Ga₄Ti₂Tb (space group I4/mmm, No. 139)
functional: r2SCAN
volume: 18 Å³ per atom

VNi15Ge4 (space group P4/mmm)
functional: r2SCAN
volume: 11 Å³ per atom